Calculated properties

crystal; symmetry; case; functional; result
(100)-oriented Pd₅Au₇ surface; C2/m, monoclinic; 6.4 Å film; r2SCAN; "mean nearest-neighbour distance 2.802 Å; slab thickness between the outermost nuclei 4.888 Å; separation of the closest pair of atoms 2.731 Å"
YPd6Zn5; -; (010) film, about 12 Å thick ({110} on the underlying tetragonal axes), with Pt for the outermost Pd; PBEsol; calculated energy gap 0.00 eV